Calculated properties

PBE0-D4//rev-vdW-DF2 run on solid C4H14N2Si2 (SMILES CN(C)N1[SiH2]CC[SiH2]1), P21/c molecular crystal with 4 formula units in the primitive unit cell (remark: the same calculation in rev-vdW-DF2 missed its lab check on differences between like compounds; melting and decomposition are ignored) finished: log10 of the vapor pressure in Pa at -50 °C = 0.5, log10 of the vapor pressure in Pa at 0 °C = 3.3, log10 of the vapor pressure in Pa at 25 °C = 4.4, log10 of the vapor pressure in Pa at 50 °C = 5.2, sublimation temperature at 1 Torr vapor pressure = 249 K